Calculated properties

| compound | case | theory | remark | solute segregation energy from its most stable site in bulk Ru to the most favourable segregation site (negative for exothermic segregation) [eV] |
|---|---|---|---|---|
| W solutes at the symmetric Σ7 (21-30)[0001] tilt boundary in hcp Ru | 1.64 at/nm² of solute | RPBE | the same calculation in r2SCAN missed its lab check | -0.30 |